Calculated properties

Formula & Symmetry & Theory & Result \\
\hline
K2ZnSi2O6 & C222_1, #20 & the Bethe-Salpeter equation (on r2SCAN's bands) & binding energy of the lowest singlet exciton by the Bethe-Salpeter equation 0.912 eV; height of the lowest singlet exciton above the lowest triplet 255.5 meV; best-polarised oscillator strength of the first bright exciton 1.468 per nm³; total oscillator strength of the first bright exciton 0.49 per nm³; separation of the lowest singlet from the first that isn't dark 0.000 meV; height of the first bright exciton above the lowest singlet 0.000 meV \\
PdGeF6 & R-3, #148 & DFT-r2SCAN & largest atomic moment 1.47 μB; magnetisation 0.00 T; lead of parallel spins over the best other order -3 meV per magnetic atom \\
Co2TeSeBr2 & Pmm2 & DFT-HSE06 & calculated band gap 0.00 eV \\
Bi3W2SbO12 & P1, #1 & r2SCAN's bands fitted to HSE06's (with spin-orbit coupling) & band gap of the bands used, in HSE06 with spin-orbit coupling 2.72 eV \\